Task: estimate the harmonic transition-state theory on RPBE//rev-vdW-DF2 result for the surface reaction NH3(ads) + Cl(ads) → NH2(ads) + HCl(ads) on Cu(111).
Answer: lg(kf/s⁻¹) at 200 °C, site-normalised, unit coverages -1.1, lg(kf/s⁻¹) at 300 °C, site-normalised, unit coverages 1.4, lg(kf/s⁻¹) at 400 °C, site-normalised, unit coverages 3.1 and log10 of the reverse reaction rate per site in s⁻¹ at unit coverages and 300 °C 12.3

Task: estimate the ωB97M-V//ωB97X-D3(BJ) result for dissociative ionization of gas-phase ZrFCl by electron impact to give ZrCl⁺ + F + 2e⁻ (remark: not checked against measurements).
Answer: Eth (thermochemical, 0 K) 13.35 eV

Task: estimate the HSE06 on r2SCAN+rVV10 geometries result for Mg-Si co-doped wurtzite GaN with 12.5% Mg and 12.5% Si on the cation sites (stress-free, one Ga36Mg6Si6N48 SQS, homogeneous ferroelectric reversal along the path through the layered-hexagonal nonpolar reference) (remark: not checked against measurements).
Answer: polarisation switching barrier 427.6 meV per formula unit

Q: What does binary-encounter-Bethe (BEB) theory on Hartree-Fock orbitals with an ωB97M-V threshold give for gaseous Ni(acac) (name: (acetylacetonato)nickel) (remark: not checked against measurements; Hartree-Fock's electronic state may differ from DFT's)?
A: The kiz (Maxwellian, Te = 2 eV) is 6.7e-16 m³/s, the kiz (Maxwellian, Te = 3 eV) is 3.8e-15 m³/s, the kiz (Maxwellian, Te = 5 eV) is 2e-14 m³/s and the kiz (Maxwellian, Te = 10 eV) is 9.8e-14 m³/s.

Task: estimate the PBEsol ΔSCF on r2SCAN+rVV10 geometries result for a surface Ir atom (bonded to 9 Ir, and to Si of the adsorbate; 0.1 Å above the adsorbate-free surface's top heavy atom; one of 2 alike) beside intact adsorbed SiF2 on bare Ir(111) surface (areal coverage of 0.98 per square nanometer) (remark: its lab check passed, but had no case like this).
Answer: Ir 4f7/2 binding energy (referenced to the Fermi level, calibrated to one measured line) 60.39 eV and ΔEB(Ir 4f7/2) relative to the substrate line -0.42 eV

Q: What does r2SCAN-D4//ωB97X-D3(BJ) give for the gas-phase dissociation GaMePh → GaPh + CH3 (remark: not checked against measurements)?
A: The BDE(0 K) is 1.43 eV.

Task: estimate the LAK on r2SCAN geometries result for InGaZnO4 (R3m) with Hf on 6.25% of the Zn sites (7.7×10²⁰ cm⁻³) (crystal with Ga and Zn in separate layers, periodic array of neutral dopants, at the undoped r2SCAN lattice, no spin-orbit coupling) (remark: not checked against measurements).
Answer: center of gravity of the hafnium d level in the conduction band referenced to the valence band maximum 5.49 eV, lower edge of the Hf d level in the conduction band relative to the VBM 5.37 eV, highest energy of the Hf d manifold in the CB relative to the VB edge 5.73 eV, filling fraction of the Hf d band within the conduction band 0.0 % and percentage hafnium character of the resonant Hf d level in the conduction band 41 %

Q: What does r2SCAN-D4//ωB97X-D3(BJ) give for the gas-phase dissociative ionization e⁻ + SiH2(PH3) → SiH(PH3)⁺ + H + 2 e⁻ (remark: not checked against measurements)?
A: The Eth (thermochemical, 0 K) is 10.25 eV.